First-principles data

K3Ce3MgS8 in R-3m
functional: r2SCAN+rVV10
⟨q<sub>Bader</sub>⟩(K): 0.82 e
⟨q<sub>Bader</sub>⟩(Ce): 1.96 e
⟨q<sub>Bader</sub>⟩(Mg): 1.71 e
⟨q<sub>Bader</sub>⟩(S): -1.26 e

Bi<sub>2</sub>SiTi<sub>6</sub> in P-62m
functional: DFT-r2SCAN
⟨q<sub>Bader</sub>⟩(Ti): 0.98 e
⟨q<sub>Bader</sub>⟩(Si): -2.49 e
⟨q<sub>Bader</sub>⟩(Bi): -1.70 e

CuHf<sub>3</sub>Sb<sub>2</sub>Zr<sub>3</sub> in P-62m
functional: DFT-r2SCAN
⟨q<sub>Bader</sub>⟩(Hf): 0.90 e
⟨q<sub>Bader</sub>⟩(Zr): 1.04 e
⟨q<sub>Bader</sub>⟩(Cu): -2.09 e
⟨q<sub>Bader</sub>⟩(Sb): -1.86 e

Al<sub>2</sub>CaLa<sub>2</sub>Ni<sub>4</sub> in C2/m
functional: DFT-r2SCAN
bulk modulus: 77 GPa